Crystal	Symmetry	Functional	Result	expt.
L12 TaRh3	Pm-3m	PBE	magnetization M 0.0 μ_B/atom	-
SBr2·H2O	P21	r2SCAN+D4	magnetization M 0.0 μ_B/atom	-
2H-BaNiO3	P63/mmc	r²SCAN	mass per unit volume 6.13 g/cm^3; atomisation energy per atom 5.00 eV/atom	-
Te2TiZr2	I4/mmm	r2SCAN+D4	formation energy from the elements -0.8 eV/atom	-
DySF	Pnma	PBE	mass per unit volume 6.96 g/cm^3; formation energy ΔE_cp relative to the most competing phases 7 meV per atom	DySF (tetragonal PbFCl type, P4/nmm): density 7.31 g/cm³ (X-ray density)
potassium hexabromotitanate	Fm-3m	r²SCAN	calculated bandgap 1.7 eV	-
CoO2Rb	I-42d	r2SCAN+rVV10	magnetization M 0.0 μ_B/atom	-
Na4Si5N8	Pba2	r²SCAN	volume per atom 11 Å3/atom	-
AgF3Ni	Pmn21	r2SCAN+U	formation energy from the elements -1.8 eV/atom	-
N3PSi	Cc	r²SCAN	formation energy from the elements -0.8 eV/atom	-
HoLi2Sb	Fm-3m	r²SCAN	volume per atom 19 Å3/atom	-
DyKO2	R-3m	HSE06	formation energy from the elements -2.8 eV/atom	-